Relaxed structures from a DFT study of In on Cd's site at the Te core of the 30° Shockley partial in CdTe (F-43m)

They can include metastable forms and reference structures, such as a clean host or a free molecule. Learned potentials proposed many of the starting structures, and made any amorphous part.

The defect in the dipole's cell (Cd287InTe288, charge +3), relaxed in r2SCAN:
576
Lattice="24.8616 -22.7179 1.0841 23.4425 22.7179 -1.3517 0 0 18.5481" pbc="T T T"
Te 14.405 10.831 -0.662
Cd 33.172 11.837 -0.666
Te 30.512 10.871 -0.551
Te 19.804 7.06 -0.484
Te 27.881 7.076 -0.453
Cd 30.539 8.042 -0.529
Te 22.472 10.842 -0.484
Cd 17.092 11.77 -0.547
Cd 25.15 11.791 -0.486
Te 17.124 14.626 -0.545
Te 25.169 14.633 -0.459
Cd 19.816 15.557 -0.467
Cd 27.842 15.59 -0.503
Cd 27.957 4.246 -0.357
Cd 22.488 8.001 -0.445
Te 19.883 18.408 -0.382
Te 27.897 18.432 -0.411
Cd 22.573 19.371 -0.363
Te 30.863 -0.514 -0.136
Cd 17.508 0.461 -0.061
Cd 25.515 0.461 -0.146
Cd 33.478 0.507 -0.14
Cd 31.097 -3.352 0.103
Te 33.915 -8.039 0.244
Te 36.622 -4.204 0.203
Te 17.773 -8.051 0.336
Cd 36.598 -7.085 0.324
Cd 15.082 -3.385 0.372
Cd 12.412 -7.185 0.582
Cd 39.332 -3.38 0.611
Te 9.724 -8.055 0.733
Te 12.43 -4.359 0.675
Cd 7.125 -3.325 0.858
Te 39.602 -0.504 0.916
Te 47.605 -0.502 0.871
Cd 44.951 0.469 0.926
Te 7.263 -0.482 1.05
In 12.738 0.351 1.095
Cd 4.602 0.505 1.123
Te 4.883 3.327 1.34
Cd 39.956 4.368 1.327
Cd 7.584 4.27 1.391
Te 39.929 7.172 1.408
Te 13.032 3.18 1.505
Te 7.661 7.104 1.468
Cd 37.234 0.751 1.566
Te 37.254 3.506 1.639
Cd 10.375 7.97 1.612
Cd 34.533 8.099 1.626
Te 34.529 10.913 1.639
Cd 13.065 11.8 1.644
Te 15.728 6.979 1.736
Cd 15.808 4.117 1.794
Te 31.893 7.098 1.786
Cd 18.415 7.955 1.825
Te 18.429 10.81 1.777
Te 26.496 10.852 1.83
Cd 21.113 11.761 1.832
Cd 29.166 11.807 1.773
Te 29.174 14.644 1.807
Te 21.256 3.293 1.936
Cd 31.932 4.277 1.87
Te 23.852 7.069 1.877
Cd 26.525 8.016 1.863
Te 21.147 14.61 1.851
Cd 23.827 15.566 1.863
Te 23.894 18.412 1.949
Cd 26.569 19.382 1.914
Te 29.302 3.281 1.968
Cd 23.934 4.235 1.971
Te 18.867 -0.509 2.226
Te 26.856 -0.499 2.186
Te 34.864 -0.505 2.191
Cd 21.521 0.474 2.167
Cd 29.511 0.457 2.17
Cd 24.404 -18.445 2.45
Te 24.377 -4.264 2.374
Te 32.491 -4.267 2.437
Cd 19.032 -3.341 2.429
Cd 27.052 -3.332 2.367
Te 21.723 -19.421 2.519
Te 24.474 -15.611 2.532
Cd 27.155 -14.657 2.509
Te 27.177 -11.818 2.525
Cd 29.861 -10.884 2.547
Te 21.781 -8.034 2.539
Te 29.849 -8.038 2.493
Cd 24.457 -7.101 2.479
Cd 35.182 -3.371 2.484
Cd 19.175 -14.627 2.623
Te 35.25 -11.885 2.639
Cd 21.824 -10.867 2.567
Cd 32.537 -7.126 2.55
Te 19.145 -11.805 2.666
Te 37.945 -8.051 2.656
Cd 16.438 -7.149 2.673
Te 16.398 -4.327 2.666
Cd 13.78 -10.929 2.829
Te 13.776 -8.112 2.869
Cd 40.642 -7.152 2.853
Te 40.7 -4.287 2.928
Cd 11.12 -3.411 2.996
Cd 43.413 -3.366 3.021
Cd 8.401 -7.118 3.069
Te 8.43 -4.282 3.169
Te 43.605 -0.518 3.235
Cd 40.99 0.512 3.243
Te 11.29 -0.583 3.312
Te 3.281 -0.492 3.418
Cd 8.611 0.472 3.357
Cd 0.62 0.483 3.468
Te 41.19 3.315 3.63
Te 8.961 3.276 3.692
Cd 38.589 8.098 3.742
Cd 11.714 4.042 3.923
Te 11.728 6.93 3.912
Te 35.901 7.201 3.938
Cd 35.857 4.404 3.971
Cd 14.389 7.962 4.043
Te 14.402 10.822 3.971
Cd 33.166 11.815 3.967
Cd 30.535 8.03 4.107
Te 30.505 10.858 4.085
Cd 17.089 11.765 4.087
Cd 25.149 11.786 4.15
Te 17.122 14.622 4.089
Cd 27.838 15.585 4.131
Te 17.188 3.247 4.158
Te 33.283 3.313 4.196
Cd 19.872 4.212 4.238
Te 19.805 7.052 4.15
Te 27.875 7.07 4.182
Cd 22.489 7.995 4.19
Te 22.471 10.837 4.152
Te 25.165 14.628 4.176
Cd 19.813 15.555 4.169
Te 27.89 18.426 4.221
Te 25.291 3.285 4.3
Cd 27.951 4.24 4.278
Te 19.883 18.406 4.253
Cd 22.574 19.369 4.276
Te 14.781 -0.561 4.431
Te 22.844 -0.492 4.5
Te 30.865 -0.513 4.503
Cd 17.43 0.416 4.481
Cd 25.509 0.46 4.493
Cd 33.48 0.508 4.499
Cd 28.412 -18.441 4.749
Te 28.417 -4.267 4.697
Cd 31.099 -3.35 4.74
Cd 23.032 -3.324 4.69
Te 25.725 -19.407 4.763
Cd 20.432 -18.438 4.846
Te 28.492 -15.604 4.825
Cd 25.832 -10.877 4.843
Te 25.806 -8.038 4.802
Cd 28.486 -7.109 4.803
Te 20.365 -4.266 4.764
Te 36.62 -4.209 4.838
Te 20.471 -15.61 4.935
Cd 23.151 -14.654 4.855
Cd 31.182 -14.667 4.87
Te 23.153 -11.82 4.883
Te 31.215 -11.822 4.867
Cd 33.912 -10.91 4.945
Te 33.915 -8.048 4.876
Cd 20.439 -7.099 4.863
Cd 17.803 -10.884 4.997
Te 17.773 -8.059 4.997
Cd 36.597 -7.09 4.958
Cd 15.022 -3.3 4.958
Te 15.121 -11.803 5.157
Cd 12.427 -7.24 5.201
Cd 39.33 -3.383 5.247
Te 12.433 -4.43 5.267
Te 9.727 -8.081 5.368
Cd 7.109 -3.306 5.498
Te 47.604 -0.504 5.513
Te 39.599 -0.506 5.555
Cd 44.951 0.467 5.564
Te 7.276 -0.473 5.66
Cd 4.609 0.504 5.727
Te 4.906 3.323 5.972
Cd 7.62 4.238 6.021
Cd 39.955 4.37 5.965
Te 39.93 7.173 6.049
Te 7.675 7.082 6.092
Cd 37.234 0.753 6.205
Cd 10.391 7.955 6.213
Te 13.164 3.232 6.288
Te 37.254 3.508 6.278
Cd 34.535 8.108 6.267
Te 34.528 10.924 6.281
Cd 13.065 11.802 6.276
Te 15.776 7.071 6.38
Te 31.895 7.103 6.425
Te 18.449 10.848 6.414
Cd 29.16 11.792 6.41
Te 29.155 14.626 6.444
Cd 15.834 4.233 6.453
Cd 31.932 4.281 6.508
Te 23.85 7.065 6.514
Cd 18.466 8.003 6.465
Cd 26.523 8.009 6.5
Te 26.491 10.845 6.468
Cd 21.134 11.783 6.47
Te 21.158 14.628 6.487
Cd 23.839 15.577 6.501
Te 21.253 3.293 6.576
Te 29.302 3.284 6.604
Cd 23.933 4.23 6.608
Te 23.904 18.421 6.586
Cd 26.58 19.391 6.553
Te 18.8 -0.489 6.822
Te 26.855 -0.497 6.822
Te 34.865 -0.504 6.829
Cd 13.635 0.446 6.753
Cd 21.476 0.47 6.787
Cd 29.512 0.46 6.807
Te 24.379 -4.262 7.016
Cd 27.054 -3.33 7.007
Te 11.061 -0.656 7.038
Cd 24.403 -18.446 7.086
Cd 27.153 -14.657 7.143
Te 29.851 -8.035 7.127
Cd 24.461 -7.098 7.12
Te 32.493 -4.265 7.072
Cd 35.185 -3.37 7.12
Cd 19.013 -3.313 7.07
Te 21.724 -19.423 7.154
Te 24.473 -15.612 7.168
Te 27.177 -11.818 7.16
Cd 21.826 -10.866 7.207
Cd 29.86 -10.88 7.175
Te 21.785 -8.034 7.18
Cd 32.538 -7.123 7.179
Te 16.361 -4.292 7.25
Cd 19.176 -14.628 7.265
Te 35.255 -11.896 7.261
Te 19.148 -11.806 7.31
Te 37.945 -8.05 7.29
Cd 16.411 -7.123 7.306
Cd 13.769 -10.882 7.49
Cd 40.643 -7.15 7.488
Cd 11.06 -3.404 7.542
Te 13.746 -8.058 7.555
Te 40.701 -4.286 7.564
Cd 8.38 -7.154 7.693
Cd 43.415 -3.366 7.658
Te 8.396 -4.325 7.79
Te 43.606 -0.518 7.873
Cd 40.99 0.511 7.879
Te 3.306 -0.484 8.043
Cd 8.698 0.512 8.005
Cd 0.643 0.479 8.099
Te 9.003 3.315 8.342
Te 41.191 3.315 8.266
Cd 38.589 8.107 8.38
Cd 11.751 4.155 8.563
Cd 35.857 4.41 8.61
Te 11.727 7.02 8.561
Te 35.902 7.208 8.577
Te 14.41 10.857 8.611
Cd 33.178 11.846 8.608
Cd 14.404 8.001 8.688
Cd 30.54 8.045 8.746
Te 30.517 10.875 8.724
Cd 17.099 11.785 8.727
Te 17.129 14.64 8.727
Te 17.219 3.297 8.802
Te 33.284 3.317 8.833
Te 19.827 7.076 8.793
Te 27.882 7.077 8.82
Cd 22.509 8.011 8.832
Te 22.483 10.851 8.79
Cd 25.16 11.798 8.79
Te 25.175 14.639 8.815
Cd 19.822 15.566 8.807
Cd 27.847 15.599 8.772
Te 25.294 3.29 8.938
Cd 19.903 4.238 8.89
Cd 27.955 4.246 8.916
Te 19.889 18.415 8.89
Te 27.904 18.44 8.861
Cd 22.581 19.375 8.912
Te 22.827 -0.484 9.116
Te 30.865 -0.511 9.14
Cd 17.495 0.482 9.144
Cd 25.497 0.463 9.121
Cd 33.48 0.511 9.136
Te 14.84 -0.524 9.151
Te 28.42 -4.265 9.335
Cd 23.021 -3.314 9.322
Te 25.729 -19.408 9.394
Cd 28.415 -18.442 9.373
Te 25.811 -8.037 9.439
Cd 28.49 -7.108 9.44
Te 20.351 -4.257 9.392
Cd 31.101 -3.349 9.377
Cd 20.433 -18.44 9.482
Te 28.497 -15.604 9.453
Cd 23.154 -14.654 9.493
Cd 31.184 -14.659 9.477
Te 23.158 -11.819 9.521
Te 31.217 -11.815 9.492
Cd 25.837 -10.877 9.479
Te 33.918 -8.039 9.505
Cd 20.435 -7.092 9.495
Te 36.623 -4.204 9.475
Cd 15.004 -3.345 9.55
Te 20.476 -15.612 9.573
Cd 17.803 -10.865 9.632
Cd 33.913 -10.899 9.558
Te 17.764 -8.037 9.623
Cd 36.601 -7.086 9.593
Te 15.124 -11.792 9.795
Cd 12.383 -7.06 9.857
Te 12.335 -4.221 9.928
Cd 39.334 -3.38 9.884
Te 9.729 -8.044 10.009
Cd 7.135 -3.318 10.13
Te 47.614 -0.499 10.143
Te 39.601 -0.504 10.193
Cd 44.959 0.467 10.199
Te 7.324 -0.473 10.272
Cd 4.661 0.5 10.349
Te 4.901 3.329 10.6
Cd 7.595 4.288 10.62
Cd 39.957 4.371 10.6
Te 7.662 7.126 10.718
Te 39.934 7.175 10.681
Cd 37.235 0.755 10.842
Cd 10.362 8.033 10.837
Te 13.144 3.262 10.931
Te 37.256 3.511 10.915
Cd 34.537 8.121 10.904
Te 34.532 10.938 10.919
Cd 13.073 11.822 10.919
Te 15.778 7.079 11.019
Cd 29.174 11.818 11.048
Cd 15.821 4.235 11.087
Cd 31.934 4.287 11.144
Te 31.899 7.111 11.062
Cd 18.466 8.011 11.102
Cd 26.536 8.025 11.139
Te 18.453 10.857 11.052
Te 26.506 10.861 11.107
Cd 21.138 11.79 11.106
Te 21.162 14.635 11.125
Te 29.178 14.655 11.083
Cd 23.843 15.585 11.137
Te 21.273 3.302 11.222
Te 29.304 3.287 11.242
Te 23.865 7.078 11.156
Te 23.909 18.428 11.224
Cd 26.585 19.403 11.188
Cd 23.947 4.243 11.25
Cd 13.537 0.464 11.419
Cd 21.498 0.474 11.428
Cd 29.506 0.462 11.441
Te 18.831 -0.473 11.473
Te 26.848 -0.494 11.452
Te 34.866 -0.502 11.465
Te 24.373 -4.258 11.646
Cd 27.05 -3.327 11.641
Cd 24.406 -18.446 11.717
Te 32.496 -4.264 11.709
Cd 18.998 -3.304 11.697
Te 21.727 -19.423 11.789
Te 24.48 -15.612 11.802
Cd 27.161 -14.657 11.774
Te 27.184 -11.817 11.795
Cd 21.829 -10.863 11.842
Cd 29.867 -10.881 11.808
Te 21.784 -8.03 11.81
Te 29.855 -8.035 11.763
Cd 24.461 -7.095 11.753
Cd 32.543 -7.123 11.815
Cd 35.187 -3.369 11.757
Cd 19.179 -14.623 11.899
Te 19.151 -11.801 11.939
Te 35.249 -11.834 11.897
Te 37.95 -8.031 11.93
Cd 16.415 -7.096 11.938
Te 16.34 -4.266 11.874
Cd 13.762 -10.84 12.108
Cd 40.65 -7.14 12.128
Te 13.736 -8.011 12.154
Te 40.706 -4.277 12.203
Cd 8.4 -7.102 12.339
Cd 43.421 -3.361 12.296
Cd 11.079 -3.261 12.329
Te 8.431 -4.267 12.443
Te 43.613 -0.514 12.509
Cd 40.996 0.511 12.515
Cd 8.555 0.592 12.608
Te 3.321 -0.472 12.665
Te 11.161 -0.456 12.664
Cd 0.655 0.479 12.73
Te 41.196 3.315 12.9
Te 8.944 3.381 12.957
Cd 38.588 8.114 13.005
Cd 11.688 4.258 13.149
Cd 35.857 4.412 13.245
Te 11.702 7.098 13.177
Te 35.903 7.21 13.211
Cd 33.177 11.855 13.248
Cd 14.404 8.004 13.325
Te 14.413 10.861 13.251
Te 17.233 3.307 13.428
Te 19.828 7.088 13.432
Cd 30.543 8.051 13.384
Te 22.485 10.858 13.428
Te 30.519 10.881 13.362
Cd 17.102 11.788 13.367
Cd 25.163 11.803 13.427
Te 17.131 14.642 13.366
Cd 19.824 15.568 13.445
Cd 27.848 15.605 13.409
Te 33.284 3.318 13.469
Cd 19.913 4.254 13.527
Te 27.886 7.081 13.46
Cd 22.512 8.019 13.47
Te 25.177 14.644 13.453
Te 19.892 18.417 13.529
Te 27.901 18.446 13.5
Cd 22.583 19.378 13.548
Te 25.301 3.292 13.579
Cd 27.959 4.25 13.555
Te 14.938 -0.49 13.794
Te 22.837 -0.482 13.762
Te 30.863 -0.512 13.773
Cd 17.569 0.512 13.825
Cd 25.503 0.464 13.761
Cd 33.477 0.512 13.77
Te 25.725 -19.406 14.029
Cd 28.408 -18.438 13.999
Te 20.347 -4.254 14.015
Te 28.418 -4.267 13.968
Cd 31.1 -3.35 14.013
Cd 23.018 -3.313 13.955
Cd 20.438 -18.439 14.117
Te 28.495 -15.601 14.09
Cd 23.159 -14.655 14.127
Cd 31.179 -14.649 14.119
Te 31.216 -11.806 14.135
Cd 25.841 -10.878 14.115
Te 25.811 -8.038 14.073
Te 33.917 -8.026 14.149
Cd 20.434 -7.089 14.125
Cd 28.492 -7.11 14.076
Te 36.624 -4.199 14.114
Te 20.48 -15.61 14.206
Te 23.162 -11.82 14.154
Cd 33.908 -10.885 14.212
Te 17.765 -8.038 14.244
Cd 36.602 -7.08 14.234
Cd 15.031 -3.288 14.215
Cd 17.804 -10.867 14.26
Te 15.121 -11.785 14.405
Cd 12.411 -7.106 14.507
Cd 39.335 -3.377 14.522
Te 9.736 -8.036 14.647
Te 12.399 -4.275 14.607
Cd 7.122 -3.29 14.769
Te 39.603 -0.502 14.828
Te 47.622 -0.496 14.777
Cd 44.965 0.469 14.836
Te 7.27 -0.446 14.926
Cd 4.608 0.505 15.012
Cd 12.585 0.43 15.08
Te 4.868 3.334 15.241
Cd 39.958 4.369 15.232
Cd 7.554 4.301 15.256
Te 39.934 7.173 15.306
Te 7.652 7.134 15.366
Cd 37.234 0.753 15.475
Te 13.029 3.243 15.461
Te 37.256 3.509 15.548
Cd 10.355 8.029 15.494
Cd 34.536 8.115 15.54
Te 15.745 7.007 15.648
Te 34.532 10.931 15.554
Cd 13.071 11.816 15.559
Cd 15.759 4.14 15.692
Te 31.898 7.107 15.698
Cd 18.428 7.975 15.737
Te 18.438 10.828 15.689
Te 26.504 10.86 15.744
Cd 21.122 11.773 15.743
Cd 29.172 11.819 15.685
Te 29.179 14.656 15.719
Cd 31.934 4.285 15.781
Te 23.86 7.076 15.794
Cd 26.532 8.024 15.776
Te 21.155 14.622 15.763
Cd 23.836 15.576 15.775
Cd 26.578 19.396 15.828
Te 21.273 3.295 15.857
Te 29.305 3.285 15.88
Cd 23.945 4.241 15.887
Te 23.903 18.421 15.863
Te 26.854 -0.497 16.09
Te 34.864 -0.502 16.1
Cd 21.51 0.469 16.081
Cd 29.51 0.459 16.078
Te 18.854 -0.485 16.152
Te 24.373 -4.26 16.278
Te 32.493 -4.264 16.348
Cd 19.013 -3.319 16.338
Cd 27.049 -3.33 16.275
Te 21.728 -19.421 16.428
Cd 24.409 -18.446 16.356
Te 24.479 -15.611 16.442
Cd 27.162 -14.658 16.414
Te 27.182 -11.818 16.435
Te 21.783 -8.032 16.44
Te 29.853 -8.036 16.404
Cd 24.459 -7.097 16.387
Cd 35.184 -3.369 16.395
Cd 19.179 -14.625 16.532
Te 35.245 -11.837 16.545
Cd 21.828 -10.865 16.473
Cd 29.866 -10.882 16.455
Cd 32.539 -7.123 16.461
Te 16.365 -4.284 16.52
Te 19.15 -11.803 16.569
Te 37.949 -8.036 16.57
Cd 16.432 -7.108 16.572
Cd 13.774 -10.883 16.742
Te 13.765 -8.06 16.791
Cd 40.648 -7.144 16.767
Te 40.705 -4.28 16.84
Cd 43.418 -3.362 16.932
Cd 8.402 -7.098 16.973
Cd 11.114 -3.33 16.967
Te 8.438 -4.26 17.07
Te 43.61 -0.514 17.143
Cd 40.994 0.515 17.152
Te 3.304 -0.479 17.332
Te 11.144 -0.475 17.322
Cd 8.501 0.55 17.276
Cd 0.639 0.48 17.379
Te 41.192 3.319 17.538
Te 8.892 3.345 17.59
Cd 38.594 8.087 17.641
Cd 11.62 4.2 17.718
Te 11.697 7.042 17.818
Te 35.903 7.2 17.845
Cd 35.857 4.403 17.88
Cd 14.396 7.971 17.95
Te 17.195 3.254 18.044
Te 33.283 3.312 18.105
Cd 19.878 4.223 18.148
Te 25.299 3.288 18.215
Te 14.93 -0.653 18.284
Te 22.854 -0.49 18.408
Te 28.415 -4.268 18.605
Cd 23.03 -3.321 18.596
Te 25.722 -19.407 18.674
Cd 28.405 -18.437 18.654
Te 28.492 -15.601 18.737
Te 25.806 -8.039 18.71
Cd 28.486 -7.111 18.715
Te 20.364 -4.269 18.655
Cd 20.435 -18.438 18.755
Te 20.475 -15.609 18.844
Cd 23.155 -14.654 18.764
Cd 31.18 -14.658 18.778
Te 23.155 -11.819 18.792
Te 31.215 -11.814 18.781
Cd 25.835 -10.879 18.752
Cd 20.442 -7.102 18.765
Cd 17.807 -10.877 18.897
Cd 33.909 -10.9 18.866
Te 15.131 -11.815 19.041
